Within PBE0-D3(BJ)//ωB97X-D3(BJ), the gas-phase oxidative addition Pt(CH3)2(cod) + CH3OH → PtH(CH3O)(CH3)2(cod) (cod: 1,5-cyclooctadiene) (remark: the same calculation in ωB97M-V missed its lab check on transition metals' reaction enthalpies; the path may end in a higher isomer of the product) is found to have a ΔH of reaction at 298 K of 102.1 kJ mol⁻¹. the isolated neutral Li–I diatomic system (lowest electronic state found, unrestricted calculation) was studied in scalar-relativistic CCSD(T) (remark: unlike r2SCAN's), where its net number of unpaired electrons at 0.15 Å equals 2.